First-principles data

When anti-K2NiF4-type Ca$_4$Bi$_2$O (sheared by +1.2% between the [001] and [100] axes) is calculated with DD-r2SCANH, the calculated direct band gap is 1.945 eV.